When the aqueous species WO2(C3H2O4)(OH)(H2O)⁻ (octahedral, singlet, ligand bound by 2 carboxyl O; ligand, in any protonation state: malonate) is calculated with B3LYP-D4/C-PCM with 12 explicit outer waters, the average bond distance between W and the carboxyl O of the ligand is 2.084 Å, the average W=O bond length is 1.752 Å, the mean bond length ⟨W–OH⟩ is 1.899 Å, the average tungsten–water bond length is 2.292 Å, the number of solute–outer water hydrogen bonds with the solute as donor is 3 and the number of HOH···solute hydrogen bonds from the outer waters is 7.